Calculations on InBi₃Sb₄O₁₂ [No. 1] with WC (remark: doubtful: it includes the strain energy of another functional's geometry) yield a mixing enthalpy with respect to Pna21 BiSbO₃ and Pna21 InSbO₃ of 5.665 meV per atom.